Relaxed structures from a DFT study of a recoiling In atom in InGaAs2; CuAu-ordered zinc blende structure, bonded to 4 As, 144-atom cell at 0 K, 2° from pointing at a bonded neighbour, on a line that passes 0.1 Å from the As atom 2.6 Å ahead

They can include metastable forms, forms that only their symmetry keeps from distorting, and reference structures, such as a clean host or a free molecule. Many lattices were held, and may come from another functional. Learned potentials proposed many of the starting structures, and made any amorphous part.

A supercell after a recoil (72 As, 36 Ga and 36 In atoms), relaxed in r2SCAN:
144
Lattice="12.4592 0 11.8422 0 12.4592 11.8422 -12.4592 0 11.8422" pbc="T T T"
As 2.046 0.136 4.285
As -2.098 0.086 4.384
In 4.146 0.07 5.828
In 0.014 0.092 5.93
In 0.189 4.204 5.872
In -4.177 0.071 5.962
As 0.038 2.162 7.539
As 0.069 6.289 7.527
As -4.165 2.144 7.559
As 4.144 1.859 7.807
Ga -6.242 2.065 8.942
Ga -2.065 2.15 8.884
Ga -2.04 6.288 8.877
Ga 1.996 2.098 9.054
Ga 6.292 2.096 9.053
Ga 1.982 6.402 9.108
As -2.068 0.065 10.24
As 10.361 0.068 10.238
As -2.043 4.224 10.244
As -2.029 8.387 10.223
As -6.168 4.189 10.254
As 2.061 4.238 10.342
As 6.231 4.238 10.34
As 2.028 0.02 10.364
As 6.268 0.019 10.364
As 2.021 8.491 10.401
As -10.188 0.141 10.463
As -6.435 0.136 10.459
In -4.18 0.069 11.785
In -0.063 0.059 11.932
In 4.149 0.073 11.907
In 8.359 0.06 11.932
In -4.089 4.2 11.866
In -0.025 4.234 11.919
In 4.148 4.281 11.929
In -0.057 8.439 11.963
In -8.299 0.774 12.577
As -4.013 2.112 13.414
As -4.036 6.352 13.352
As 0.019 2.153 13.502
As 4.145 2.168 13.485
As 8.271 2.154 13.503
As -0.004 6.317 13.505
As 4.145 6.393 13.484
As -0.012 10.525 13.51
Ga -10.302 1.897 14.28
Ga -6.316 1.874 14.294
Ga -6.106 6.302 14.649
Ga 2.087 2.141 14.853
Ga 6.202 2.137 14.854
Ga -2.039 2.152 14.86
Ga 10.33 2.154 14.86
Ga -2.071 6.318 14.862
Ga 2.079 6.309 14.854
Ga 6.209 6.303 14.856
Ga -2.073 10.47 14.865
Ga 2.093 10.474 14.868
As -10.392 4.059 15.728
As -6.246 4.052 15.726
As -6.206 0.121 16.139
As 6.209 0.048 16.201
As -2.066 0.084 16.227
As 2.084 0.052 16.202
As -2.167 4.233 16.224
As 2.054 4.224 16.212
As 6.234 4.219 16.215
As 10.456 4.236 16.224
As -6.221 8.312 16.154
As -2.099 8.392 16.231
As 2.075 8.381 16.209
As 6.217 8.375 16.211
As -8.318 5.072 16.46
In -4.361 4.198 17.712
In 4.147 0.035 17.827
In -4.172 0.084 17.78
In 0.013 0.076 17.806
In -0.048 4.222 17.798
In 4.143 4.206 17.808
In 8.338 4.218 17.799
In -8.31 8.271 17.756
In -4.193 8.407 17.819
In -0.003 8.385 17.794
In 4.145 8.382 17.814
In 8.293 8.379 17.799
In -8.31 4.209 18.813
As -0.003 2.148 19.402
As 4.143 2.133 19.403
As -4.208 2.159 19.382
As -4.24 6.285 19.364
As -0.03 6.302 19.387
As 4.144 6.292 19.403
As 8.317 6.298 19.392
As -8.313 10.395 19.395
As -4.223 10.485 19.428
As -0.012 10.472 19.369
As 4.146 10.499 19.365
As 8.305 10.464 19.375
As -8.314 6.558 19.789
Ga -2.104 2.153 20.726
Ga -2.132 6.288 20.717
Ga 2.05 6.31 20.743
Ga 6.235 6.305 20.748
Ga -2.103 10.466 20.715
Ga 2.06 10.477 20.727
Ga 6.23 10.475 20.73
Ga 10.397 10.467 20.716
Ga 2.072 2.068 20.787
Ga -10.33 10.556 20.848
Ga -6.295 10.551 20.844
Ga -6.151 6.403 20.948
As -2.126 4.227 22.086
As 1.991 4.195 22.092
As -2.139 8.387 22.064
As 2.053 8.397 22.083
As 6.237 8.395 22.086
As -6.188 8.49 22.243
In 4.139 4.419 23.504
In 0.013 0.073 23.625
In -0.059 8.438 23.634
In 4.144 8.401 23.648
In 8.35 8.436 23.634
In -0.083 4.206 23.712
In -4.144 4.232 23.761
In -4.109 8.437 23.804
In -8.313 8.541 23.772
As -0.134 6.357 25.198
As -0.155 2.114 25.256
As -4.166 6.316 25.348
As 4.144 6.311 25.261
As -0.029 10.433 25.337
As 4.145 10.428 25.316
As 8.319 10.433 25.336
As -8.313 10.664 25.337
As -4.156 10.52 25.354
Ga 1.937 6.308 26.494
Ga -2.1 6.321 26.706
Ga 2.066 10.428 26.681
Ga 6.225 10.425 26.68
Ga -6.263 10.465 26.712
Ga -2.095 10.468 26.711
As 2.057 8.317 28
As -2.068 8.392 28.079
In 0.031 8.41 29.665
As 0.056 10.49 31.272
